DFT results

Task: estimate the PBEsol ΔSCF on r²SCAN+rVV10 geometries result for a surface Zn atom (bonded to 3 O, and to F of the adsorbate; 1.2 Å below the adsorbate-free surface's top heavy atom) beside reacted MoF6 (turned into F6MoO (with O from the slab, on In and Zn)) on amorphous InGaZnO4 with 6.9 OH per nm² (coverage 0.86 per nm²) (remark: its lab check passed, but had no case like this; one small patch, and a learned potential made the glass; the surface is metastable, as it has a lower form; its calibration, in a metal, may not carry over; other products may be lower).
Answer: Zn 2p3/2 BE (vs. E_vac of the adsorbate-free surface, one-point calibration to experiment) 1026.79 eV

Task: estimate the PBEsol ΔSCF on r²SCAN+rVV10 geometries result for a surface Zn atom (bonded to 3 O, and to Cl of the adsorbate; 1.1 Å below the adsorbate-free surface's top heavy atom; one of 2 alike) beside the adsorbed product of the step O-H* + ZrCl4 → O-ZrCl3* + HCl on hydroxylated wz-ZnO(0001) (5.6 μ-OH nm⁻²) (adsorbed at a surface density of 0.92 × 10¹⁴ per cm²) (remark: its lab check passed, but had no case like this; the slab has an unscreened polarization field; the slab's own field lowers the top's lines by roughly 0.2 eV against the substrate's; its calibration, in a metal, may not carry over; the product may have lower forms).
Answer: Zn 2p3/2 BE (vs. E_vac of the adsorbate-free surface, one-point calibration to experiment) 1024.45 eV